KMn2AsS (I4mm) by r2SCAN → energy of formation -0.94 eV per atom
Na2LiAlF6 (Pna21) by r2SCAN+rVV10 → energy of formation -3.42 eV per atom
NbHS2 (P63/mmc) by rev-vdW-DF2 → energy of formation -0.93 eV per atom
CsPdSn (P21/m) by r2SCAN → energy of formation -0.43 eV per atom